Simulation summary

Task: estimate the PBEsol result for SrLaCuTe$_3$(0 1 0) surface (P2$_1$/m) (6.6 Å slab).
Answer: ionization energy 4.2 eV

Task: estimate the r²SCAN result for Sn$_6$SiO$_8$ (I$\bar{4}$m2).
Answer: unit-cell parameter a 7.326 Å and lattice constant c 10.36 Å

Q: What does r²SCAN give for Nb$_8$NiPt$_3$ (C2/m)?
A: The density is 11.59 g/cm³, the mean nearest-neighbour distance is 2.743 Å, the unit-cell parameter a is 8.402 Å, the b lattice parameter is 7.358 Å, the lattice constant c is 6.760 Å and the conventional-cell β is 108.0 °.

Q: What does PBEsol give for a neutral vacancy on the Ni sublattice ($\mathrm{V_{Ni}}$) (site 2 of 2) in HfTaNi$_6$ (P$\bar{6}$m2) (24 atoms per supercell, pure elements as reference)?
A: The formation enthalpy is 1.9 eV.

Task: estimate the HSEsol result for ordered NbGa$_{1.5}$Al$_{1.5}$ (P$\bar{4}$m2).
Answer: calculated highest occupied to lowest unoccupied eigenvalue gap 0.000 eV

Task: estimate the PET-OMAD-S (machine-learned potential) result for PtPd$_2$Au(10$\bar{1}$0) surface (R$\bar{3}$m) (8.0 Å slab).
Answer: surface energy σ 1.7 J m-2

Q: What does r²SCAN give for a Sn dopant on a vanadium site ($\mathrm{Sn_{V}}$) in Ti$_3$VC$_2$N$_2$ (P4/mmm) (1/4 substitution)?
A: The DOS within ~0.4 eV of E$_F$ is 0.398 states/eV per atom.

Task: estimate the HISS result for a neutral vacancy on the Ti sublattice ($\mathrm{V_{Ti}}$) in NaAu$_3$TiTe$_4$ (P$\bar{4}$3m) (36-atom host supercell) (remark: doubtful: the moment doesn't fit the electron count, so bands are partly filled on this k-mesh).
Answer: calculated largest eigenvalue gap in the neighborhood of the Fermi level 1.016 eV, calculated highest occupied to lowest unoccupied eigenvalue gap 0.000 eV, cell spin magnetic moment 3.486 μB and maximum spin magnetic moment on a single atom 0.362 μB

Q: What does PBEsol give for a neutral vacancy on the Pt sublattice ($\mathrm{V_{Pt}}$) (next to 12 Pt) in Pt$_3$Cu (C2/m) (in the platinum-rich limit, using a cell of 36 atoms)?
A: The formation enthalpy is 1.0 eV.

Task: estimate the PET-OMAD-S (machine-learned potential) result for the (110) surface of Pt3Sb2 (Ibam) (22.3 Å film).
Answer: surface energy σ 1.4 J m-2

Q: What does r²SCAN give for matlockite-type CeOCl (remark: doubtful: the run may have ended in a false, metastable or unconverged electronic or spin state)?
A: The DOS within ~0.4 eV of E$_F$ is 1.014 states/eV per atom and the spin polarization P close to the Fermi level is 99.53 %.

Q: What does r²SCAN give for a Ni dopant on a vanadium site ($\mathrm{Ni_{V}}$) (site 2 of 2) in V$_4$AuC$_2$S (P$\bar{6}$m2) (1/16 substitution)?
A: The ΔE$_{sub}$ is 1.7 eV.